First-principles data

magnesium orthostannate (#55) by fully quasi-harmonic phonons in HSE06 (with r2SCAN's k-mesh correction) => mean linear thermal expansion at 300 K in the full quasi-harmonic approximation by HSE06 8.2 10⁻⁶/K
Lu2O4 (#12) by fully quasi-harmonic phonons in HSE06 (with r2SCAN's k-mesh correction) => mean linear thermal expansion at 300 K in the full quasi-harmonic approximation by HSE06 7.7 10⁻⁶/K